DFT results

Task: estimate the r2SCAN result for the (021) face of orthorhombic CuPdO3 (space group Cmmm) (slab: large).
Answer: r²SCAN adsorption energy of OOH 3.38 eV

Task: estimate the r2SCAN result for the (010) face of orthorhombic GaIr2O6 (space group Cmmm) (slab: large).
Answer: r²SCAN adsorption energy of OOH 3.96 eV

Task: estimate the r2SCAN result for the (11-1) face of monoclinic MgIrO4 (space group P2_1/c).
Answer: r²SCAN adsorption energy of OOH 4.33 eV

Q: What does r2SCAN give for the (010) face of orthorhombic PrHg3Te (space group Cmcm) (slab: large)?
A: The r²SCAN adsorption energy of OOH is 4.42 eV.